gas-phase dissociative ionization e⁻ + Pt(CO)2(py) → Pt(CO)(py)⁺ + CO + 2 e⁻, py: pyridine | r²SCAN-D4//ωB97X-D3(BJ) (remark: not checked against measurements) | thermochemical threshold energy at 0 K: 8.60 eV
the gas-phase ion-pair formation e⁻ + S(NMe2)2 → S(NMe2)⁻ + NMe2⁺ (rearranged) + e⁻ | CCSD(T)//ωB97X-D3(BJ) (remark: not checked against measurements) | thermochemical threshold energy at 0 K: 6.61 eV
gas-phase ion-pair formation e⁻ + Y(OH)(OiPr)2 → Y(OiPr)2⁺ + OH⁻ + e⁻ | PBE0-D3(BJ)//ωB97X-D3(BJ) (remark: not checked against measurements) | thermochemical threshold energy at 0 K: 8.79 eV
the gas-phase dissociative electron attachment e⁻ + ZnMe(OAc) → Zn(OAc) + CH3⁻ | CCSD(T)//ωB97X-D3(BJ) (remark: not checked against measurements) | thermochemical threshold energy at 0 K: 3.16 eV
the gas-phase dissociative electron attachment e⁻ + Ga(NH2)(NHtBu)2 → Ga(NH2)(NHtBu) + NHtBu⁻ | ωB97M-V//ωB97X-D3(BJ) (remark: not checked against measurements) | thermochemical threshold energy at 0 K: 2.84 eV
the gas-phase dissociative ionization e⁻ + Mo(SiH3)F5 → MoF5⁺ + SiH3 + 2 e⁻ | CCSD(T)//ωB97X-D3(BJ) (remark: not checked against measurements; some of this molecule's thresholds have a large triples correction) | thermochemical threshold energy at 0 K: 11.10 eV
gas-phase dissociative ionization e⁻ + Mg(OH)(hfac) → Mg(hfac) + OH⁺ + 2 e⁻, hfac: hexafluoroacetylacetonato | ωB97M-V//ωB97X-D3(BJ) (remark: not checked against measurements) | thermochemical threshold energy at 0 K: 17.86 eV
the gas-phase dissociative ionization e⁻ + Co(CO)(NO)(NMe3) → Co(CO)(NMe3)⁺ + NO + 2 e⁻ | r²SCAN-D4//ωB97X-D3(BJ) (remark: not checked against measurements; the double hybrid and the other functionals disagree) | thermochemical threshold energy at 0 K: 8.29 eV
gas-phase dissociative ionization e⁻ + CrO2(OH)(OtBu) → CrO(OH)(OtBu)⁺ + O + 2 e⁻ | r²SCAN-D4//ωB97X-D3(BJ) (remark: not checked against measurements; the double hybrid and the other functionals disagree) | thermochemical threshold energy at 0 K: 13.21 eV
gas-phase ion-pair formation e⁻ + ZrF(NMe2) → ZrF⁻ + NMe2⁺ (rearranged) + e⁻ | PBE0-D3(BJ)//ωB97X-D3(BJ) (remark: not checked against measurements; a ground state's spin is unsure) | thermochemical threshold energy at 0 K: 8.88 eV
gas-phase dissociative electron attachment e⁻ + TaCl4(OMe) → TaCl4 + OCH3⁻ | CCSD(T)//ωB97X-D3(BJ) (remark: not checked against measurements) | thermochemical threshold energy at 0 K: 2.63 eV
gas-phase ion-pair formation e⁻ + Bi(NMe2)3 → Bi(NMe2)2⁻ + NMe2⁺ (rearranged) + e⁻ | ωB97M-V//ωB97X-D3(BJ) (remark: not checked against measurements) | thermochemical threshold energy at 0 K: 6.33 eV
gas-phase ion-pair formation e⁻ + SnCl3(SMe) → SnCl3⁻ + SMe⁺ (rearranged) + e⁻ | B2GP-PLYP-D3(BJ)//ωB97X-D3(BJ) (remark: not checked against measurements) | thermochemical threshold energy at 0 K: 6.52 eV
reaction Fe(CO)₄(N₂)(g) + e⁻ → Fe(CO)₃(N₂)⁻(g) + CO(g) | PBE0-D3(BJ)//ωB97X-D3(BJ) (remark: not checked against measurements; the double hybrid and the other functionals disagree) | thermochemical threshold energy at 0 K: -0.59 eV
gas-phase ion-pair formation e⁻ + SbCl2(NHtBu) → SbCl2⁻ + NHtBu⁺ (rearranged) + e⁻ | PBE0-D3(BJ)//ωB97X-D3(BJ) (remark: not checked against measurements; a ground state's spin is unsure) | thermochemical threshold energy at 0 K: 5.77 eV
PH₃⁺ + Ni(CO)₃ + 2e⁻ fragmentation channel of gas-phase Ni(CO)₃(PH₃) under electron impact | CCSD(T)//ωB97X-D3(BJ) (remark: not checked against measurements; some of this molecule's thresholds have a large triples correction) | thermochemical threshold energy at 0 K: 10.94 eV
CO⁺ + TiCl₄ + 2e⁻ fragmentation channel of gas-phase TiCl₄(CO) under electron impact | CCSD(T)//ωB97X-D3(BJ) (remark: not checked against measurements; some of this molecule's thresholds have a large triples correction) | thermochemical threshold energy at 0 K: 13.99 eV
the gas-phase ion-pair formation e⁻ + YCl2(NEtMe) → YCl2⁻ + NEtMe⁺ (rearranged) + e⁻ | CCSD(T)//ωB97X-D3(BJ) (remark: not checked against measurements) | thermochemical threshold energy at 0 K: 7.46 eV
gas-phase dissociative electron attachment e⁻ + CuCl(NMe3) → Cu(NMe3)⁻ (as loosely held pieces) + Cl | CCSD(T)//ωB97X-D3(BJ) (remark: not checked against measurements) | thermochemical threshold energy at 0 K: 4.51 eV
gas-phase dissociative electron attachment e⁻ + NbHEt4 → NbEt4 + H⁻ | r²SCAN-D4//ωB97X-D3(BJ) (remark: not checked against measurements) | thermochemical threshold energy at 0 K: 1.70 eV
gas-phase dissociative electron attachment e⁻ + IrCp(vtms)(CO) → Ir(vtms)(CO) + Cp⁻, vtms: vinyltrimethylsilane | ωB97M-V//ωB97X-D3(BJ) (remark: not checked against measurements) | thermochemical threshold energy at 0 K: 2.24 eV
gas-phase dissociative ionization e⁻ + CoF(iPr-amd) → Co(iPr-amd)⁺ + F + 2 e⁻, iPr-amd: N,N'-diisopropylacetamidinato | r²SCAN-D4//ωB97X-D3(BJ) (remark: not checked against measurements) | thermochemical threshold energy at 0 K: 11.39 eV
gas-phase dissociative electron attachment e⁻ + Te(NHMe)(NEtMe) → Te(NHMe) + NEtMe⁻ | CCSD(T)//ωB97X-D3(BJ) (remark: not checked against measurements) | thermochemical threshold energy at 0 K: 1.26 eV
gas-phase dissociative ionization e⁻ + NbCl₅(py) → NbCl₄(py) + Cl⁺ + 2 e⁻, py: pyridine | ωB97M-V//ωB97X-D3(BJ) (remark: not checked against measurements) | thermochemical threshold energy at 0 K: 15.77 eV